Calculated properties

According to HSE06, the Fe_In defect in ZB InP (charge -1, spin 2, about D2d symmetry, nucleus: P with 4 In at 2.56 to 2.57 Å, 6.42 Å from the atom with the most spin, mean of 4 alike) (remark: the isotropic part lacks core polarization) has a principal ³¹P hyperfine value (smallest in size) of 3.69 MHz, a principal ³¹P hyperfine value (middle in size) of 3.76 MHz and a principal ³¹P hyperfine value (largest in size) of 5.70 MHz.

According to HSE06, the Ga_P defect in 3C-GaP (charge +1, spin 3/2, about Td symmetry, nucleus: P with 4 Ga at 2.36 Å, 6.68 Å from the atom with the most spin, mean of 12 alike) (remark: the ground state is unsure; the isotropic part lacks core polarization) has a principal ³¹P hyperfine value (smallest in size) of 0.25 MHz, a principal ³¹P hyperfine value (middle in size) of -0.83 MHz and a principal ³¹P hyperfine value (largest in size) of -1.08 MHz.

At the HSE06 level, C_N–P_Si in sinoite (Si₂N₂O) (charge -1, spin 1/2, about C1 symmetry, nucleus: P with 1 C at 1.71 Å, 1 O at 1.74 Å and 2 N at 1.74 to 1.86 Å, part of the defect and with the most spin) (remark: this charge is never the stable one; the isotropic part lacks core polarization) shows a principal ³¹P hyperfine value (smallest in size) of 3018 MHz, a principal ³¹P hyperfine value (middle in size) of 3060 MHz and a principal ³¹P hyperfine value (largest in size) of 3430 MHz.